DFT results

Formula; Space group; Method; Absorption of a small sphere in water (400 to 700 nm) [μm²/μm³]; Absorption of a small sphere in water (700 to 1350 nm) [μm²/μm³]
CaCoGa2; R-3m; r²SCAN; 28; 4.5